DFT results

W2Mo3N5 [P-6m2, no. 187] by LDA (remark: doubtful) => density of states at the Fermi level 0.591 states/eV per atom
NiZnTe2 [R3m, no. 160] by GGA-PBE => density of states at the Fermi level 0.713 states/eV per atom, average vF 5.114 10⁵ m/s
Ti2AgCu [P4mm] by r²SCAN => density of states at the Fermi level 0.582 states/eV per atom, average vF 3.834 10⁵ m/s
HfTiN2 [Pmmn, no. 59], at 4.5 GPa by r²SCAN => density of states at the Fermi level 0.277 states/eV per atom